Computed values

crystal	space group	method	energy of mixing from Cu2InGaO4 and Cu2InAlO4 in the P-3m1 structure [meV/atom]
Ga$_2$AlIn$_3$Cu$_6$O$_{12}$	P$\bar{3}$1m, trigonal	GGA-PBE	-0.623